SevenNet-0 (machine-learned potential) predicts that MnFe4Co (P3m1) has a wavenumber of the lowest-lying optical phonon at the Brillouin zone centre (negative if imaginary) of 38.87 1/cm. HLE16 gives a (100)-oriented C54 RuAl2 surface (5.9 Å thick film) a work function of 5.00 eV. rVV10 predicts that a 2D form of Hf3Te2 (I4/mmm, no. 139) (3 layers thick) has an energy of cleavage of 0.58 J m⁻². vdW-DF3-opt2 predicts that a (110)-oriented slab of Au2Al (t ≈ 8 Å, outermost Al atoms replaced with In) has a work function of 4.46 eV. HSE06+D3(BJ) gives Sn replacing Bi (site 1 of 3) in Bi3SbSe3Te3 (Cm, no. 8) (1 in every 12 substituted) (remark: doubtful: it includes the strain energy of another functional's geometry) a substitutional energy of 0.32 eV. LDA gives Rb2LiCrBr6 (P-3m1, no. 164) a maximum spin magnetic moment on a single atom of 2.884 μ_B. r2SCAN gives a (10-10) film of Co2Ni2Cu (about 8 Å thick (on the ordered crystal's own axes), with Pt for the outermost Ni) a total magnetic moment per atom of 1.00 μ_B/atom. HSE06 predicts that Ag replacing Hg in HgZn2S2Te (Imm2, no. 44) (1 in every 5 substituted) has a calculated max. energy gap near E_F of 0.669 eV and a calculated E_gap (HOMO-LUMO) of 0.000 eV. r2SCAN predicts that a (11-20)-oriented RuCo3Ni3 surface (R3m, no. 160) (5.0 Å thick film) has a surface energy per unit area of 2.46 J m⁻². PBEsol+DMFT predicts that NbCr2Se6 (C2/m, no. 12) has a largest persistent d-electron local moment in the paramagnet of 2.913 μ_B and a largest instantaneous d-shell moment m_inst of 3.210 μ_B. r2SCAN predicts that Si substituting for C in TiCrC2 (P63/mmc) (1 in 16) has a density of states within about 0.4 eV of the Fermi energy of 0.332 states/eV per atom. HSEsol predicts that a 2D form of 12H polytype of CdI2 (P-3m1, no. 164) (1L) has a calculated band-gap energy of 3.37 eV. Experiment gives bulk CdI2 (phase not stated) a band gap of 3.48 eV. HSE06 predicts that neutral interstitial Se in K2B2Se7 (P-1, no. 2) (44-site supercell) has a calculated max. energy gap near E_F of 2.381 eV and a calculated E_gap (HOMO-LUMO) of 2.381 eV. r2SCAN gives Ba3ZrRu2O9 (P63/mmc, no. 194) a density of states within about 0.4 eV of the Fermi energy of 0.460 states/eV per atom. SevenNet-l3i5 (machine-learned potential) gives Lu replacing Ta (6-fold site) in TaN (P-62m, no. 189) (1 in every 18 substituted) a substitutional energy of -0.54 eV. SCAN+rVV10 predicts that a (010)-oriented MgCd3S2Te2 surface (Cm, no. 8) (10.9 Å thick film) has an ionisation energy of 5.86 eV. SevenNet-0+D3(BJ) (machine-learned potential) gives Bi replacing Ti in tetragonal Mg2TiO4 (1 in every 4 substituted) a substitutional energy of 7.05 eV. HISS predicts that a (11-20)-oriented Ir2BiO6 surface (P-31m, no. 162) (7.9 Å thick film) (remark: not the ground state) has a density of states within about 0.2 eV of the Fermi energy of 0.151 states/eV per atom, a spin polarization ratio near the Fermi energy of -100 % and a maximum spin magnetic moment on a single atom of 0.780 μ_B. r2SCAN predicts that Ta2NbAg6 (R-3m, no. 166) has a ρ of 11.91 g/cm3, an average nearest-neighbor distance ⟨d_NN⟩ of 2.695 angstrom, a lattice constant a of 8.102 angstrom, a lattice parameter c of 8.107 angstrom, a mean interatomic distance between niobium and its 14 nearest neighbouring atoms of 2.974 angstrom and a mean interatomic distance between tantalum and its 14 nearest neighbouring atoms of 2.975 angstrom. rev-vdW-DF2 predicts that Sn replacing Si in SiSe2 (Ibam, no. 72) (Sn doping level: 25%) (remark: doubtful: it relaxed to a cell whose proportions differ from the given one's by over 8%) has a calculated max. energy gap near E_F of 1.039 eV and a calculated E_gap (HOMO-LUMO) of 1.039 eV. Experiment gives undoped SiSe2 (phase not stated) a band gap of 2.4 eV. r2SCAN gives a (100)-oriented Ti4MoN4 surface (I4/m, no. 87) (6.6 Å thick film) a calculated band-gap energy of 0.00 eV. mBEEF gives Ru2Rh3Pt4 (C2/m) a density of states within about 0.2 eV of the Fermi energy of 1.164 states/eV per atom. MACE-MPA-0 (machine-learned potential) predicts that a neutral O interstitial in C (Fd-3m) (54-atom cell, from the pure elements) has an E_f of 8.72 eV. PBEsol gives the (010) surface of Ag2Cr2SiS6 (C2/m) (15.4 Å film) (remark: not the ground state) a surface energy per unit area of 0.73 J m⁻².